Calculations on a polar o-phase (Pca21) HfO2 (011) film with 8 layers of metal ions and vacuum on both sides (polar axis along c, 3 H2O adsorbed on each surface and 1 H⁺ transferred from the positive to the negative surface per 37 Å² cell) with r2SCAN+rVV10 (remark: not checked against measurements) yield a mean Bader charge of H2O bound to no cations (at the polarization's negative face) of 0.00 e, an average bond length of H2O coordinated to 1 cation on the negatively polarized surface of 2.24 Å and an average Bader charge of H2O coordinated to 1 cation on the negatively polarized surface of 0.02 e.
With r2SCAN+rVV10, we obtain for a free-standing (100) film of 8 cation layers cut from tetragonal (P42/nmc) Hf0.5Zr0.5O2 (indexed on a 3.6 × 3.6 × 5.2 Å cell, Hf and Zr in alternate planes, with 5 H2O taken up on each face per 37 Å² cell) (remark: not checked against measurements; some molecules are loosely bound and turn easily; sensitive to the arrangement of H) a mean Bader charge of H2O bound to no cations (at the face with the lower vacuum level) of 0.00 e, an average bond length of 1-fold cation-coordinated H2O at the termination with the lower vacuum level of 2.28 Å and an average net Bader charge of H2O with 1 cation neighbor at the lower-vacuum-level surface of 0.01 e.
With r2SCAN+rVV10, we obtain for a free-standing (010) film of 10 cation layers cut from β (C2/m) Ga2O3 (indexed on a 12.2 × 3.0 × 5.8 Å cell, with 10 H2O taken up on each face per 69 Å² cell) (remark: not checked against measurements) an average charge from Bader analysis for surface H2O not attached to any cation of 0.00 e, an average M–H2O bond length for surface H2O coordinated to 1 cation of 2.08 Å and a mean Bader charge of surface μ_1-H2O of 0.01 e.